Y₂Ni₄PdGa₃ (P4̄m2, no. 115) by r²SCAN → imaginary part of the interband dielectric function at 3 eV 11, imaginary part of the interband dielectric function at 5 eV 6.0
Y4PdSe2S (P2/m) by r²SCAN → imaginary part of the interband dielectric function at 0.5 eV 43, imaginary part of the interband dielectric function at 0.75 eV 32, imaginary part of the interband dielectric function at 1 eV 21, imaginary part of the interband dielectric function at 1.25 eV 12, imaginary part of the interband dielectric function at 1.5 eV 8.3, imaginary part of the interband dielectric function at 2 eV 7.2
La₂Rh₂Sn₃ (C2/m, no. 12) by r²SCAN → imaginary part of the interband dielectric function at 0.5 eV 55, imaginary part of the interband dielectric function at 0.75 eV 44, imaginary part of the interband dielectric function at 1 eV 33, imaginary part of the interband dielectric function at 1.25 eV 25, imaginary part of the interband dielectric function at 1.5 eV 19, imaginary part of the interband dielectric function at 2 eV 20
Zr₂Ga₂Al (P4/mbm, no. 127) by r²SCAN → imaginary part of the interband dielectric function at 0.5 eV 32, imaginary part of the interband dielectric function at 0.75 eV 27, imaginary part of the interband dielectric function at 1 eV 31, imaginary part of the interband dielectric function at 1.25 eV 27, imaginary part of the interband dielectric function at 1.5 eV 24, imaginary part of the interband dielectric function at 2 eV 21
LaPdZn₄ (Pmma, no. 51) by r²SCAN → imaginary part of the interband dielectric function at 3 eV 11, imaginary part of the interband dielectric function at 5 eV 6.0
Mg14NiBi (P-6m2) by r²SCAN → imaginary part of the interband dielectric function at 3 eV 6.2, imaginary part of the interband dielectric function at 5 eV 1.3
MnPtCr₂O₈ (Cmmm, no. 65) by r2SCAN+U → imaginary part of the interband dielectric function at 0.5 eV 22, imaginary part of the interband dielectric function at 0.75 eV 11, imaginary part of the interband dielectric function at 1 eV 8.3, imaginary part of the interband dielectric function at 1.25 eV 3.2, imaginary part of the interband dielectric function at 1.5 eV 2.5, imaginary part of the interband dielectric function at 2 eV 2.1
Ca2AuZn3Ge4 (P-4m2) by r²SCAN → imaginary part of the interband dielectric function at 3 eV 18, imaginary part of the interband dielectric function at 5 eV 7.0
Nb₃Mo₄ (R3̄, no. 148) by r²SCAN → imaginary part of the interband dielectric function at 3 eV 20, imaginary part of the interband dielectric function at 5 eV 21
Mn₂TaAl (P4/mmm, no. 123) by r²SCAN → imaginary part of the interband dielectric function at 0.5 eV 25, imaginary part of the interband dielectric function at 0.75 eV 23, imaginary part of the interband dielectric function at 1 eV 26, imaginary part of the interband dielectric function at 1.25 eV 25, imaginary part of the interband dielectric function at 1.5 eV 23, imaginary part of the interband dielectric function at 2 eV 19
Ba₃GaSb₂O₉ (P3̄m1, no. 164) by r²SCAN → imaginary part of the interband dielectric function at 3 eV 0.20, imaginary part of the interband dielectric function at 5 eV 1.4
Sr₂NiIrGe₂ (Ibam, no. 72) by r2SCAN+rVV10 → imaginary part of the interband dielectric function at 0.5 eV 31, imaginary part of the interband dielectric function at 0.75 eV 27, imaginary part of the interband dielectric function at 1 eV 24, imaginary part of the interband dielectric function at 1.25 eV 19, imaginary part of the interband dielectric function at 1.5 eV 16, imaginary part of the interband dielectric function at 2 eV 12
SrPdCu (Imma, no. 74) by r²SCAN → imaginary part of the interband dielectric function at 0.5 eV 26, imaginary part of the interband dielectric function at 0.75 eV 37, imaginary part of the interband dielectric function at 1 eV 53, imaginary part of the interband dielectric function at 1.25 eV 39, imaginary part of the interband dielectric function at 1.5 eV 19, imaginary part of the interband dielectric function at 2 eV 16
CaCu₃Ge (Cmcm, no. 63) by r²SCAN → imaginary part of the interband dielectric function at 0.5 eV 86, imaginary part of the interband dielectric function at 0.75 eV 57, imaginary part of the interband dielectric function at 1 eV 49, imaginary part of the interband dielectric function at 1.25 eV 31, imaginary part of the interband dielectric function at 1.5 eV 19, imaginary part of the interband dielectric function at 2 eV 14
EuSnP (P4/nmm) by r2SCAN+rVV10 → imaginary part of the interband dielectric function at 3 eV 9.1, imaginary part of the interband dielectric function at 5 eV 11
Ti₃ZnO (Cmcm, no. 63) by r²SCAN → imaginary part of the interband dielectric function at 0.5 eV 31, imaginary part of the interband dielectric function at 0.75 eV 31, imaginary part of the interband dielectric function at 1 eV 29, imaginary part of the interband dielectric function at 1.25 eV 26, imaginary part of the interband dielectric function at 1.5 eV 26, imaginary part of the interband dielectric function at 2 eV 22
HgGeSe (P2₁/m, no. 11) by r2SCAN+rVV10 → imaginary part of the interband dielectric function at 0.5 eV 6.1, imaginary part of the interband dielectric function at 0.75 eV 15, imaginary part of the interband dielectric function at 1 eV 28, imaginary part of the interband dielectric function at 1.25 eV 22, imaginary part of the interband dielectric function at 1.5 eV 22, imaginary part of the interband dielectric function at 2 eV 22
ScTe2 (C2/m) by r2SCAN+rVV10 → imaginary part of the interband dielectric function at 3 eV 19, imaginary part of the interband dielectric function at 5 eV 7.8
TiNi₆Zn₅ (P2/m, no. 10) by r²SCAN → imaginary part of the interband dielectric function at 3 eV 13, imaginary part of the interband dielectric function at 5 eV 7.4
Mg₄AuGa (R3̄m, no. 166) by r²SCAN → imaginary part of the interband dielectric function at 3 eV 13, imaginary part of the interband dielectric function at 5 eV 2.7
Rb₂K₆Au₂O (P3̄1m, no. 162) by r²SCAN → imaginary part of the interband dielectric function at 0.5 eV 19, imaginary part of the interband dielectric function at 0.75 eV 16, imaginary part of the interband dielectric function at 1 eV 6.6, imaginary part of the interband dielectric function at 1.25 eV 5.5, imaginary part of the interband dielectric function at 1.5 eV 2.8, imaginary part of the interband dielectric function at 2 eV 0.92
CaAg4Si2 (Cmmm) by r²SCAN → imaginary part of the interband dielectric function at 0.5 eV 25, imaginary part of the interband dielectric function at 0.75 eV 24, imaginary part of the interband dielectric function at 1 eV 18, imaginary part of the interband dielectric function at 1.25 eV 15, imaginary part of the interband dielectric function at 1.5 eV 13, imaginary part of the interband dielectric function at 2 eV 11
TlCu₆S₄ (I4/mmm, no. 139) by r²SCAN → imaginary part of the interband dielectric function at 0.5 eV 6.9, imaginary part of the interband dielectric function at 0.75 eV 8.1, imaginary part of the interband dielectric function at 1 eV 4.4, imaginary part of the interband dielectric function at 1.25 eV 7.2, imaginary part of the interband dielectric function at 1.5 eV 0.62, imaginary part of the interband dielectric function at 2 eV 5.3
La₂Al₂Ge₂C (C2/m, no. 12) by r²SCAN → imaginary part of the interband dielectric function at 3 eV 19, imaginary part of the interband dielectric function at 5 eV 10